First-principles data

formula; space group; method; result
Zn2OS; I-42d; DFT-PBEsol; "C13 95.52 GPa; C33 138.0 GPa; C44 57.64 GPa; Hill-averaged Poisson ratio 0.348; longitudinal acoustic velocity (polycrystalline average) 5.629 km s⁻¹; transverse acoustic velocity vT in polycrystalline form 2.716 km s⁻¹"
rhombohedral AlB4N5; R3m; DFT-PBEsol; "C13 93.65 GPa; C33 869.2 GPa; C44 178.8 GPa; Hill-averaged Poisson ratio 0.200; theoretical Vickers hardness (Hv, empirical model) 36.55 GPa; longitudinal acoustic velocity (polycrystalline average) 13.68 km s⁻¹"
TaIr; P4/mmm; HSEsol; "C13 223.4 GPa; C33 560.9 GPa; C44 155.1 GPa; Hill-averaged Poisson ratio 0.325; longitudinal acoustic velocity (polycrystalline average) 4.929 km s⁻¹; transverse acoustic velocity vT in polycrystalline form 2.510 km s⁻¹"
tetragonal TiPtPdZn; I-4m2; DFT-PBEsol; "C13 161.8 GPa; C33 289.0 GPa; C44 90.56 GPa; Hill-averaged Poisson ratio 0.338; longitudinal acoustic velocity (polycrystalline average) 4.948 km s⁻¹; transverse acoustic velocity vT in polycrystalline form 2.448 km s⁻¹"
rhombohedral ScAgSSe; R3m; DFT-PBEsol; "C13 61.21 GPa; C33 146.8 GPa; C44 13.09 GPa; Hill-averaged Poisson ratio 0.373; longitudinal acoustic velocity (polycrystalline average) 4.450 km s⁻¹; transverse acoustic velocity vT in polycrystalline form 2.005 km s⁻¹"
tetragonal Rb2BaMgSb2; P-4m2; DFT-PBEsol; "C13 11.36 GPa; C33 29.01 GPa; C44 5.48 GPa; Hill-averaged Poisson ratio 0.304; longitudinal acoustic velocity (polycrystalline average) 2.707 km s⁻¹; transverse acoustic velocity vT in polycrystalline form 1.436 km s⁻¹"
tetragonal ScRhCu2; P4/mmm; hybrid DFT (HSE06); "C13 103.6 GPa; C33 196.7 GPa; C44 85.14 GPa; Hill-averaged Poisson ratio 0.315; longitudinal acoustic velocity (polycrystalline average) 5.188 km s⁻¹; transverse acoustic velocity vT in polycrystalline form 2.698 km s⁻¹"
CsRbSr2P2; P4mm; DFT-PBEsol; "C13 14.89 GPa; C33 36.50 GPa; C44 2.36 GPa; Hill-averaged Poisson ratio 0.345"
MgCa4O5; I4/m; DFT-PBEsol; "C13 62.70 GPa; C33 229.9 GPa; C44 81.54 GPa; Hill-averaged Poisson ratio 0.220; longitudinal acoustic velocity (polycrystalline average) 8.185 km s⁻¹; transverse acoustic velocity vT in polycrystalline form 4.905 km s⁻¹"
rhombohedral Na2Li2SrP2; R-3m; DFT-PBEsol; "C13 17.61 GPa; C33 58.55 GPa; C44 27.20 GPa; Hill-averaged Poisson ratio 0.187; longitudinal acoustic velocity (polycrystalline average) 5.635 km s⁻¹; transverse acoustic velocity vT in polycrystalline form 3.495 km s⁻¹"
tetragonal PdCu2In; P4/mmm; DFT-PBEsol; "C13 130.6 GPa; C33 169.4 GPa; C44 70.93 GPa; isotropically averaged Drude plasma energy 6.915 eV; unscreened plasma energy in the basal plane 7.303 eV; intraband plasma energy for polarisation parallel to the c axis 6.065 eV"
rhombohedral ordered Sc0.4Ga0.2Al0.4N; R3m; DFT-PBEsol; "C13 91.10 GPa; C33 519.7 GPa; C44 134.6 GPa; Hill-averaged Poisson ratio 0.229; longitudinal acoustic velocity (polycrystalline average) 9.458 km s⁻¹; transverse acoustic velocity vT in polycrystalline form 5.610 km s⁻¹"